{"formula": "Ru8Si", "sg": "I4/mmm, no. 139", "case": "under uniaxial strain of +2.4% in the [110] direction", "xc": "DFT (PBEsol)", "density of states within about 0.2 eV of the Fermi level [states/eV per atom]": 0.941, "energy relative to the unstrained cell [meV/atom]": 7.643, "uniaxial stress, positive in tension [GPa]": 7.589}
{"formula": "CrCo2Zn3", "sg": "Cmmm, no. 65", "xc": "PET-OMat-S (machine-learned potential)", "shear modulus (Hill average) [GPa]": 50.13, "Young's modulus (Hill average) [GPa]": 131.3, "Poisson's ratio (Hill average)": 0.309, "longitudinal speed of sound in a polycrystal [km/s]": 4.800, "transverse speed of sound in a polycrystal [km/s]": 2.521, "elastic Debye temperature [K]": 358.4}
{"formula": "Ta2V4FeIr", "sg": "Pm, no. 6", "xc": "MACE-MPA-0 (machine-learned potential)", "volume [Å³/atom]": 14.4}
{"formula": "NiPtBi3", "sg": "P21/m", "case": "+1.5% uniaxial strain along [001], other dimensions held", "xc": "HSE12s", "calculated band gap [eV]": 0.00}
{"formula": "PdGeS", "sg": "Pca21", "case": "+0.75% biaxial strain in the (010) plane", "xc": "DFT (PBEsol)", "median energy of the optical transitions [eV]": 2.145, "energy relative to the unstrained cell [meV/atom]": 1.494, "mean in-plane stress, positive in tension [GPa]": 2.003}
{"formula": "KLiNb2S6", "sg": "R3", "case": "+1% biaxial strain in the (10-10) plane", "xc": "MACE-MPA-0 (machine-learned potential)", "volume [Å³/atom]": 26.2}
{"formula": "Y3PdIn5", "sg": "P-62m, no. 189", "case": "under uniaxial strain of -0.75% in the [1-100] direction", "xc": "HSE06 hybrid DFT", "density of states within about 0.2 eV of the Fermi level [states/eV per atom]": 0.244, "energy relative to the unstrained cell [meV/atom]": 0.430, "uniaxial stress, positive in tension [GPa]": -0.816}
{"formula": "Hf5Tl2N3", "sg": "R-3m, no. 166", "xc": "PET-OMat-S (machine-learned potential)", "formation energy [eV/atom]": -1.10}
{"formula": "CsTcI6", "sg": "R-3m, no. 166", "xc": "PET-MAD-S 1.6 (machine-learned potential)", "remark": "without LO-TO splitting", "highest zone-center phonon [cm-1]": 165}
{"formula": "ZrPt2S2Se4", "sg": "Cm, no. 8", "xc": "r2SCAN+rVV10", "calculated smallest direct gap [eV]": 1.011}
{"formula": "WMo2NbO8", "sg": "P2/m, no. 10", "xc": "PET-MAD-S 1.6 (machine-learned potential)", "lowest optical phonon at the zone centre (negative if imaginary) [cm⁻¹]": 92.56}
{"formula": "Co2Ni3Al3", "sg": "Amm2", "case": "at 10 GPa", "xc": "optB88-vdW", "magnetic moment [μB/atom]": 0.11}